First-principles data

We ran DFT-r2SCAN on an In vacancy near where Al2O3 meets the cation-terminated (001) face of In0.5Ga0.5As (3.3 Å into the In0.5Ga0.5As from interface 2, the lower cation-terminated (001) face of In0.5Ga0.5As against Al2O3, at a site bonded to 4 As) (remark: one site in one model; one charge is only metastable; the defect moves or rebonds away from this site; the same calculation in HSE06 missed its lab check) and found that its +2/+1 CTL relative to the In0.5Ga0.5As VBM is -0.53 eV.
When Si-on-Al substitutional defect near the amorphous Al2O3/amorphous InGa3Zn2O8 heterointerface (1.9 Å into the amorphous Al2O3 from interface 2, at a site bonded to 4 O, Fermi level at the VBM of amorphous InGa3Zn2O8, against Si and fcc Al) is calculated with DFT-r2SCAN (remark: one site in one model; not checked against measurements), the E_f (q = +1) is -1.32 eV.
When a Ga atom (bonded to 3 O; to 4 O without the defect; 3.12 Å from the defect) at interstitial H (charge -1; as a hydroxyl; nearest metals In at 2.7 Å, In at 2.7 Å, In at 2.7 Å, In at 2.8 Å and Ga at 3.1 Å) in a-InGaZnO (In:Ga:Zn = 3:1:1) is calculated with HSE06 on r2SCAN geometries (remark: such values missed their lab check; a learned potential made the glass; metals trap two of the electrons, and in HSE06 such forms are almost never as stable as charge +1; includes a lasting rearrangement of the glass), the ⁷¹Ga quadrupolar coupling constant C_Q is 21.6 MHz.
When MeOH adsorbed on bare 4H-SiC(11-20) (molecular adsorbate, areal density 0.93 nm⁻²) is calculated with r2SCAN+rVV10 (remark: at best metastable, as a reacted form is lower in r2SCAN+rVV10), the E_def,surf is 0.31 eV, the E_def(adsorbate) is 0.19 eV, the E_int between the deformed adsorbate and surface is -2.28 eV, the E_c^nl contribution to E_ads is -0.22 eV, the adsorption ΔZPE is 0.04 eV and the highest harmonic vibrational frequency of the adsorbate is 3164 cm⁻¹.